Simulation summary

| Formula | Symmetry | Case | Theory | Remark | Result |
|---|---|---|---|---|---|
| intermetallic Pd2Al3 | P-3m1, #164 | D513 structure, in tension along [2-1-10], other stresses relaxed | RPBE | the same calculation in r2SCAN missed its lab check; in r2SCAN an instability sets in before the peak | theoretical tensile strength, taken at the first true-stress peak 17.3 GPa |
| RhAl | Pm-3m | in tension along [100], other stresses relaxed | DFT-PBEsol | the same calculation in r2SCAN missed its lab check; in r2SCAN an instability sets in before the peak | theoretical tensile strength, taken at the first true-stress peak 43.9 GPa |
| ruthenium | P6_3/mmc, #194 | ordered alloy with Zn substituting for 1 of 16 Ru atoms, neutral Ru15Zn cell of symmetry P-6m2, in tension along [0001], other stresses relaxed | RPBE | not checked against measurements; earlier instabilities weren't tested; the pure host has one before its peak | theoretical tensile strength, taken at the first true-stress peak 28.0 GPa; critical engineering strain ε_c at peak tensile stress 12.5 %; ideal tensile strength change (σ_alloy − σ_host)/σ_host -29.6 % |
| titanium diboride | P6/mmm, #191 | AlB2-type structure, in tension along [10-10], other stresses relaxed | DFT-PBEsol | the same calculation in r2SCAN missed its lab check | theoretical tensile strength, taken at the first true-stress peak 57.2 GPa |
| NaCl | Fm-3m | in tension along [100], other stresses relaxed | DFT-r2SCAN | this method missed its lab check; in r2SCAN an instability sets in before the peak | theoretical tensile strength, taken at the first true-stress peak 3.23 GPa; ideal strength to Young's modulus ratio 0.058 |
| NbAl3 | I4/mmm | D022 structure, in tension along [100], other stresses relaxed | RPBE | the same calculation in r2SCAN missed its lab check; in r2SCAN an instability sets in before the peak | theoretical tensile strength, taken at the first true-stress peak 20.6 GPa |
| rhodium silicide | P2_13, #198 | B20 structure, in tension along [111], other stresses relaxed | DFT-PBEsol | the same calculation in r2SCAN missed its lab check | theoretical tensile strength, taken at the first true-stress peak 20.8 GPa |
| NiAl3 | Pnma | cementite-type structure, axes c < a < b, in tension along [010], other stresses relaxed | DFT-PBEsol | the same calculation in r2SCAN missed its lab check; in r2SCAN an instability sets in before the peak | theoretical tensile strength, taken at the first true-stress peak 13.9 GPa |
| indium phosphide | F-43m, #216 | ordered alloy with Sn substituting for 1 of 8 In atoms, neutral In7SnP8 cell of symmetry F-43m, in tension along [111], other stresses relaxed | RPBE | not checked against measurements; earlier instabilities weren't tested | theoretical tensile strength, taken at the first true-stress peak 8.41 GPa; critical engineering strain ε_c at peak tensile stress 16 %; ideal tensile strength change (σ_alloy − σ_host)/σ_host -9.5 % |
| InAs | F-43m | in tension along [210], other stresses relaxed | DFT-PBEsol | the same calculation in r2SCAN missed its lab check | theoretical tensile strength, taken at the first true-stress peak 8.82 GPa |
| copper | Fm-3m, #225 | ordered alloy with Se substituting for 1 of 16 Cu atoms, neutral Cu15Se cell of symmetry Im-3m, in tension along [110], other stresses relaxed | RPBE | not checked against measurements; earlier instabilities weren't tested | theoretical tensile strength, taken at the first true-stress peak 3.62 GPa; critical engineering strain ε_c at peak tensile stress 8.1 %; ideal tensile strength change (σ_alloy − σ_host)/σ_host -18.2 % |
| barium fluoride | Fm-3m, #225 | fluorite-type structure, in tension along [110], other stresses relaxed | DFT-r2SCAN | this method missed its lab check; in r2SCAN an instability sets in before the peak | theoretical tensile strength, taken at the first true-stress peak 9.27 GPa; ideal strength to Young's modulus ratio 0.136 |
| ruthenium monosilicide | Pm-3m, #221 | in tension along [210], other stresses relaxed | DFT-PBEsol | the same calculation in r2SCAN missed its lab check; in r2SCAN an instability sets in before the peak | theoretical tensile strength, taken at the first true-stress peak 29.4 GPa |
| molybdenum | Im-3m, #229 | ordered alloy with Au substituting for 1 of 16 Mo atoms, neutral Mo15Au cell of symmetry Pm-3m, in tension along [100], other stresses relaxed | DFT-r2SCAN | not checked against measurements; earlier instabilities weren't tested | theoretical tensile strength, taken at the first true-stress peak 21.9 GPa; critical engineering strain ε_c at peak tensile stress 11.2 %; ideal tensile strength change (σ_alloy − σ_host)/σ_host -30.6 % |
| vanadium | Im-3m, #229 | in tension along [111], other stresses relaxed | DFT-PBEsol | the same calculation in r2SCAN missed its lab check; in r2SCAN an instability sets in before the peak | theoretical tensile strength, taken at the first true-stress peak 34.3 GPa |
| perfect crystal of C11b MoSi2 | - | pulled normal to (112) at 0 K with the lateral lattice held and no shear, in its smallest cell, which allows no slip | DFT-r2SCAN | not checked against measurements | ideal tensile strength (maximum normal stress) 36.9 GPa |